DFT results

Compound  Space group  Case  Theory  Result
ordered Sn<sub>0.125</sub>Ge<sub>0.875</sub>  Cm  shear strain of +6.75% between the [010] and [100] directions  DFT (PBE)  average distance from each atom to its closest neighbor 2.510 Å; min. Ge–1NN distance 2.473 Å; distance from Ge to its farthest first-shell neighbor 2.670 Å
lead tin selenide PbSnSe<sub>2</sub>  R-3m  at 2 GPa  DFT (PBEsol)  cell volume per atom 26.4 Å3/atom